Computed values

crystal	space group	case	method	electron work function [eV]
hexagonal YPt4B	P6/mmm	(10-11)-oriented surface	r²SCAN	4.5
orthorhombic ZrIrSi	Pnma	(201)-oriented surface	PBEsol	4.1
orthorhombic TaNb2B4	Immm	(170)-oriented surface	r²SCAN	4.1
orthorhombic MgAuGa	Pnma	(210)-oriented surface	r²SCAN	4.2
trigonal Cu6Te2Se	P-3m1	(0001)-oriented surface	r²SCAN	4.0
tetragonal SrRu2P2	I4/mmm	(001)-oriented surface	r²SCAN	1.6
rhombohedral ScTi2Tc4	R-3m	(01-12)-oriented surface	r²SCAN	3.2
Sr2HgBi	P4/mmm	(311) surface	r2SCAN+rVV10	2.8
monoclinic Sc3SbSe2	C2/c	(131)-oriented surface	r²SCAN	3.4
hexagonal Mg2RhTe3	P6_3/mmc	(10-10)-oriented surface	r²SCAN	4.7
trigonal ScAlSiTe	P-3m1	(0001)-oriented surface	r2SCAN+rVV10	5.5
orthorhombic Ta3WSi2	Fmm2	(110)-oriented surface	r²SCAN	4.0
tetragonal VFePt2	P4/mmm	(102)-oriented surface	r²SCAN	4.9
orthorhombic MnPt	Pnma	(210)-oriented surface	r²SCAN	4.6
FeNiPt2	P4/mmm	(101) surface	r²SCAN	4.8
monoclinic FeRhPt4	P2/m	(001)-oriented surface	r²SCAN	5.2
rhombohedral Ni3Pt2Ga10	R-3m	(01-18)-oriented surface, ISPIN = 1	r²SCAN	4.5
ZrBi2	I4/mcm	(211) surface	r²SCAN	4.3
hexagonal Ti3WC4	P6_3/mmc	(10-10)-oriented surface	r²SCAN	4.1
tetragonal Zr2Hg3	I4/mmm	(001)-oriented surface	PBEsol	4.2
orthorhombic LaIn2	Imma	(001)-oriented surface	r²SCAN	2.8
rhombohedral Zr2W3Re	R-3m	(11-23)-oriented surface	r²SCAN	4.0
monoclinic Sc5HfN5	C2/m	(201)-oriented surface	r2SCAN+rVV10	2.4
tetragonal Pt2CoGa	I4/mmm	(213)-oriented surface	r²SCAN	4.9